First-principles data

## centrosymmetric orthorhombic (Pbcn) HfO₂ with Ni dopants on 3.12% of the metal sites and dopant-compensating vacancies on 1.56% of the O sites, 0 GPa, Hf₃₁NiO₆₃ quasirandom supercell, single configuration
r2SCAN+rVV10 results
average effective coordination number of Ni: 4.9
mean bond distance of Ni to its bonded neighbours: 2.023 Å
average effective coordination number of Hf: 5.8
mean bond distance of Hf to its bonded neighbours: 2.077 Å
average effective coordination number of O: 2.9
mean bond distance of O to its bonded neighbours: 2.076 Å

## Ni-doped m-HfO₂ (P21/c), 9.38 cat% Ni, with 4.69% compensating O vacancies, 0 GPa, Hf₂₉Ni₃O₆₁ quasirandom supercell, single configuration
r2SCAN+rVV10 results
average effective coordination number of Ni: 5.1
mean bond distance of Ni to its bonded neighbours: 2.057 Å
average effective coordination number of Hf: 6.5
mean bond distance of Hf to its bonded neighbours: 2.113 Å
average effective coordination number of O: 3.4
mean bond distance of O to its bonded neighbours: 2.112 Å